{"compound": "AsRuSc", "space_group": "No. 46", "method": "r²SCAN", "enthalpy of formation [eV atom⁻¹]": -1.07}
{"compound": "CrSO4·5H2O", "space_group": "No. 2", "method": "r²SCAN+U+rVV10", "logarithmic derivative of the magnetic moment with respect to volume": 0.01, "modulus of hydrostatic compression [GPa]": 31.8}
{"compound": "La2NiY", "space_group": "No. 63", "method": "r²SCAN", "EFG tensor eigenvalue V_zz for Ni [×10²¹ V/m²]": 2.79, "(V_xx − V_yy)/V_zz at the Ni site": 0.48, "absolute value of the nuclear quadrupole coupling constant of nickel [MHz]": 10.9, "max. NQR freq. (Ni) [MHz]": 5.67}
{"compound": "CeIrO6Ra2", "space_group": "No. 225", "method": "HSE", "calculated band-gap energy [eV]": 0.64}
{"compound": "NaO7P2Y", "space_group": "No. 4", "method": "r²SCAN", "splitting of the top two valence bands [eV]": 0.00}
{"compound": "Br2Cl2In2Sn", "space_group": "No. 12", "method": "r²SCAN+SOC", "energy separation of the spin-split valence bands [meV]": 0.00, "coefficient α of the SOC-induced valence-band spin splitting [eV Å]": 0.00, "spin-splitting energy ΔE (CB) [meV]": 0.00, "CB spin-splitting coefficient α [eV Å]": 0.00}
{"compound": "Ac2STe2", "space_group": "No. 36", "method": "r²SCAN+rVV10", "average volume per atom [Å³/atom]": 36.4}
{"compound": "Sr2ZnNi2(PO4)4", "space_group": "P1", "method": "r²SCAN+U", "valence band edge splitting ΔE_v between spin channels [eV]": 0.12, "spin splitting between the conduction band edges [eV]": 2.27}
{"compound": "ZrRhGe", "space_group": "Pnma", "method": "r²SCAN", "elastic stiffness constant C11 [GPa]": 272, "elastic stiffness constant C12 [GPa]": 121, "elastic stiffness constant C13 [GPa]": 112, "elastic stiffness constant C22 [GPa]": 266, "elastic stiffness constant C23 [GPa]": 152, "elastic stiffness constant C33 [GPa]": 302}
{"compound": "Al3Y4Zn", "space_group": "No. 123", "method": "r²SCAN", "elastic stiffness constant C11 [GPa]": 93.2, "elastic stiffness constant C12 [GPa]": 45.3, "elastic stiffness constant C13 [GPa]": 60.6, "elastic stiffness constant C33 [GPa]": 77.8, "elastic stiffness constant C44 [GPa]": 67.9, "elastic stiffness constant C66 [GPa]": 67.6}
{"compound": "AgPaTe3Tl", "space_group": "No. 63", "method": "r²SCAN+rVV10", "Pa-projected spin moment magnitude from a calculation with spin-orbit coupling [μ_B]": 0.98}
{"compound": "BaCs2Np2O7", "space_group": "No. 139", "method": "r²SCAN", "density of states effective mass for electrons [m0]": 15, "N_c at 300 K [cm^-3]": 1.4e+21, "energy separation to the next conduction band of the same spin [eV]": 0.00, "density of states effective mass of holes [m0]": 29, "effective valence band density of states (300 K) [cm^-3]": 4e+21, "spacing between the uppermost valence band and the next one of like spin [eV]": 0.00}
{"compound": "K3Mg2AsO6", "space_group": "C2/m", "method": "r²SCAN shifted to the HSE06 gap", "photon energy hν at the 1 per micron onset of direct absorption [eV]": 5.15, "calculated optical absorption onset relative to E_g [eV]": 0.28, "photon energy hν at the 10 per micron onset of direct absorption [eV]": 5.69, "optical absorption coefficient for vertical transitions at a wavelength of 589 nm [per μm]": 0.00, "η_max of an ideal 0.5 μm thick solar cell (direct transitions only) [%]": 0.0}
{"compound": "Ho-211 (BaCuHo2O5)", "method": "r²SCAN shifted to the HSE06 gap", "long-wavelength refractive index": 2.00, "ε_∞": 4.01, "RI at 589 nm": 2.05, "birefringence Δn at long wavelengths": 0.084, "Δn at 589 nm": 0.108, "V_d": 27}
{"compound": "AgCeCl6K", "space_group": "No. 163", "method": "r²SCAN+SOC", "energy separation of the spin-split valence bands [meV]": 0.00, "coefficient α of the SOC-induced valence-band spin splitting [eV Å]": 0.00, "spin-splitting energy ΔE (CB) [meV]": 0.00, "CB spin-splitting coefficient α [eV Å]": 0.00}
{"compound": "Ag3F6I2Sn", "space_group": "No. 12", "method": "r²SCAN", "magnetic moment [Bohr magnetons per atom]": 0.05}